According to r²SCAN, VSnS4 [Imma] has a formation energy from the elements of -0.7 eV atom⁻¹.
According to r²SCAN, In2Al3GaP4As2 [C2] has a formation energy from the elements of -0.5 eV atom⁻¹.
According to HSE06, Nb10PtAu [P-1] has a formation energy from the elements of -0.2 eV atom⁻¹.
According to r²SCAN, Ca2Sc2Sb2P [I4/mmm] has a formation energy from the elements of -1.2 eV atom⁻¹.
At the PET-MAD-S 1.6+D3(BJ) (machine-learned potential) level, Ba2CaS3 [Immm] shows a formation energy from the elements of -2.5 eV atom⁻¹.
At the PBEsol level, Ag2HgSiS3Te [Cm] shows a formation energy from the elements of -0.3 eV atom⁻¹.
According to MACE-MPA-0 (machine-learned potential), Sr2Pt2In [C2/c] has a formation energy from the elements of -0.8 eV atom⁻¹.
At the PBEsol level, beta-Mn-type Mo3Al2C shows a formation energy from the elements of -0.2 eV atom⁻¹.
According to PBEsol, Na2CdBr2Cl2 [Cmmm] has a formation energy from the elements of -1.5 eV atom⁻¹.
At the HSE06 level, MoRu2Ni [Imm2] (remark: doubtful: it includes the strain energy of another functional's geometry) shows a formation energy from the elements of 0.2 eV atom⁻¹.
According to r²SCAN, Sc3Pd2Al3Si [P-62m] has a formation energy from the elements of -0.8 eV atom⁻¹.
According to rev-vdW-DF2, LaRh6Sn4 [P-6m2] (remark: doubtful: it includes the strain energy of another functional's geometry) has a formation energy from the elements of -0.4 eV atom⁻¹.
According to PBEsol, RbNaZnS2 [C2/c] has a formation energy from the elements of -1.0 eV atom⁻¹.
According to PET-OMAD-S (machine-learned potential), MgTaRuIr [F-43m] has a formation energy from the elements of -0.5 eV atom⁻¹.
According to r²SCAN, InAl2P2Sb [Imm2] has a formation energy from the elements of -0.4 eV atom⁻¹.
According to MACE-MPA-0 (machine-learned potential), Ba4Sn11Ge [Imm2] has a formation energy from the elements of -0.4 eV atom⁻¹.